Calculated properties

At the a mean-field microkinetic model on optB88-vdW//rev-vdW-DF2 (worse than guessing on published processes) level, thermal ALD of RuAl on Al-terminated RuAl(100) from Ru(chd)(CO)3, then Al(CH3CH(CH2)CH3)3 (doses: 10 Pa for 2 s then 100 Pa for 10 s, with 5 s purges, chd: 1,3-cyclohexadiene) (remark: this model missed its lab check; growth from the precursor alone may be false; the model has no sink for the precursor's carbon, so any that stays limits growth; the cycles deposit an excess of the co-reactant's metal, with solid Al2O3 favoured; the co-reactant alone keeps depositing its own metal) shows a net areal density of Al atoms added per cycle at 200 °C of 180 atoms/nm², a net areal density of Ru atoms added per cycle at 200 °C of 0.00 atoms/nm², a net areal density of Al atoms added per cycle at 300 °C of 5200 atoms/nm² and a net areal density of Ru atoms added per cycle at 300 °C of 0.00 atoms/nm².
According to a mean-field microkinetic model on optB88-vdW//rev-vdW-DF2 (worse than guessing on published processes), thermal ALD of Al3Ti on Al-terminated Al3Ti(110) from Ti(CH3)Cl3, then Al(CH3)3 (doses: 10 Pa for 2 s then 100 Pa for 10 s, with 5 s purges) (remark: this model missed its lab check; the model has no sink for the precursor's carbon, so any that stays limits growth; saturation is unsure, as dense layers rebuild the surface; no growth of Al3Ti, with solid TiC favoured; that may be false, as this functional puts deposition too far uphill) has a net areal density of Al atoms added per cycle at 100 °C of 0.00 atoms/nm², a net areal density of Ti atoms added per cycle at 100 °C of 0.00 atoms/nm², a net areal density of Al atoms added per cycle at 200 °C of 0.00 atoms/nm² and a net areal density of Ti atoms added per cycle at 200 °C of 0.00 atoms/nm².
At the a mean-field microkinetic model on rev-vdW-DF2 (worse than guessing on published processes) level, AB-type thermal ALD of NiAl on the Al/Ni-terminated (110) face of NiAl (A = CpNi(allyl), B = AlH(CH3)2) (doses: 10 Pa for 2 s then 100 Pa for 10 s, with 5 s purges) (remark: this model missed its lab check; the model has no sink for the precursor's carbon, so any that stays limits growth; saturation is unsure, as dense layers rebuild the surface; the cycles deposit an excess of the co-reactant's metal, with solid C favoured; the co-reactant alone keeps depositing its own metal) shows a net areal density of Al atoms added per cycle at 300 °C of 15 atoms/nm², a net areal density of Ni atoms added per cycle at 300 °C of 0.00 atoms/nm², a net areal density of Al atoms added per cycle at 400 °C of 890 atoms/nm² and a net areal density of Ni atoms added per cycle at 400 °C of 0.00 atoms/nm².
At the a mean-field microkinetic model on RPBE//rev-vdW-DF2 (worse than guessing on published processes) level, thermal ALD of Al3Ta on Al-terminated Al3Ta(110) from TaF5, then Al(C2H5)3 (doses: 10 Pa for 2 s then 100 Pa for 10 s, with 5 s purges) (remark: this model missed its lab check; growth, off the film's composition; the amount may depend on the film's assumed reach; the co-reactant alone keeps depositing its own metal) shows a net areal density of Al atoms added per cycle at 300 °C of 1.1 atoms/nm², a net areal density of Ta atoms added per cycle at 300 °C of 3.0 atoms/nm², a net areal density of Al atoms added per cycle at 400 °C of 1.7 atoms/nm² and a net areal density of Ta atoms added per cycle at 400 °C of 3.5 atoms/nm².
At the a mean-field microkinetic model on optB88-vdW//rev-vdW-DF2 (worse than guessing on published processes) level, thermal ALD of CoAl on Al/Co-terminated CoAl(110) from Co(acac)3, then AlH3(N(CH3)3) (doses: 10 Pa for 2 s then 100 Pa for 10 s, with 5 s purges, acac: acetylacetonate) (remark: this model missed its lab check; the model has no sink for the precursor's carbon, so any that stays limits growth; the cycles deposit an excess of the co-reactant's metal, off the film's composition, with solid C favoured; the co-reactant alone keeps depositing its own metal) shows a net areal density of Al atoms added per cycle at 400 °C of 1.1e+07 atoms/nm² and a net areal density of Co atoms added per cycle at 400 °C of 0.31 atoms/nm².
According to a mean-field microkinetic model on rev-vdW-DF2 (worse than guessing on published processes), thermal ALD of TiAl on Al-terminated γ-TiAl(110) using sequential pulses of Ti(CH3)Cl3, AlI3 and H2 (doses: 10 Pa for 2 s then 100 Pa for 10 s then 100 Pa for 10 s, with 5 s purges) (remark: this model missed its lab check; growth from the precursor alone may be false; the model has no sink for the precursor's carbon, so any that stays limits growth; saturation is unsure, as dense layers rebuild the surface; etching, with solid C favoured; that may be false, as this functional puts deposition too far uphill; the amount may depend on the film's assumed reach; the precursor alone deposits more if its residues can form a compound) has a net areal density of Al atoms added per cycle at 400 °C of -7.5 atoms/nm² and a net areal density of Ti atoms added per cycle at 400 °C of -7.5 atoms/nm².
According to a mean-field microkinetic model on rev-vdW-DF2 (worse than guessing on published processes), thermal ALD of CuAl2 on Al-terminated θ-CuAl2(001) from [Cu(Me-amd)]2, then Al(CH3)2Cl, then H2 (doses: 10 Pa for 2 s then 100 Pa for 10 s then 100 Pa for 10 s, with 5 s purges, Me-amd: N,N'-dimethylacetamidinate) (remark: this model missed its lab check; growth from the precursor alone may be false; the precursor already loosens a ligand as it lands; the model has no sink for the precursor's carbon, so any that stays limits growth; saturation is unsure, as dense layers rebuild the surface; no growth of CuAl2, with solid C favoured; that may be false, as this functional puts deposition too far uphill; not yet steady) has a net areal density of Al atoms added per cycle at 200 °C of -0.041 atoms/nm² and a net areal density of Cu atoms added per cycle at 200 °C of -0.029 atoms/nm².
At the a mean-field microkinetic model on RPBE//rev-vdW-DF2 (worse than guessing on published processes) level, thermal atomic layer deposition of RhAl from sequential pulses of Rh(acac)3 and AlH(CH3)2 on the Al/Rh-terminated RhAl(110) surface (doses: 10 Pa for 2 s then 100 Pa for 10 s, with 5 s purges, acac: acetylacetonate) (remark: this model missed its lab check; the model has no sink for the precursor's carbon, so any that stays limits growth; no growth of RhAl, with solid C favoured; that may be false, as this functional puts deposition too far uphill) shows a net areal density of Al atoms added per cycle at 100 °C of 0.00 atoms/nm², a net areal density of Rh atoms added per cycle at 100 °C of 0.00 atoms/nm², a net areal density of Al atoms added per cycle at 200 °C of 0.00 atoms/nm² and a net areal density of Rh atoms added per cycle at 200 °C of 0.00 atoms/nm².
At the a mean-field microkinetic model on optB88-vdW//rev-vdW-DF2 (worse than guessing on published processes) level, Al3Sc thermal ALD on Al/Sc-terminated Al3Sc(111) using ScBr3 followed by Al(CH3CH(CH2)CH3)3 (doses: 10 Pa for 2 s then 100 Pa for 10 s, with 5 s purges) (remark: this model missed its lab check; the cycles deposit an excess of the co-reactant's metal, off the film's composition, with solid C favoured; the co-reactant alone keeps depositing its own metal) shows a net areal density of Al atoms added per cycle at 300 °C of 26000 atoms/nm², a net areal density of Sc atoms added per cycle at 300 °C of 0.31 atoms/nm², a net areal density of Al atoms added per cycle at 400 °C of 660000 atoms/nm² and a net areal density of Sc atoms added per cycle at 400 °C of 1.9 atoms/nm².
At the a mean-field microkinetic model on optB88-vdW//rev-vdW-DF2 (worse than guessing on published processes) level, thermal ALD of IrAl on Al/Ir-terminated IrAl(110) from IrH(PF3)4, then Al(C2H5)3 (doses: 10 Pa for 2 s then 100 Pa for 10 s, with 5 s purges) (remark: this model missed its lab check; growth from the precursor alone may be false; no growth of IrAl, with solid C favoured; that may be false, as this functional puts deposition too far uphill) shows a net areal density of Al atoms added per cycle at 100 °C of 0.00 atoms/nm², a net areal density of Ir atoms added per cycle at 100 °C of 0.00 atoms/nm², a net areal density of Al atoms added per cycle at 300 °C of 0.00 atoms/nm², a net areal density of Ir atoms added per cycle at 300 °C of 0.00 atoms/nm², a net areal density of Al atoms added per cycle at 400 °C of 0.00 atoms/nm² and a net areal density of Ir atoms added per cycle at 400 °C of 0.00 atoms/nm².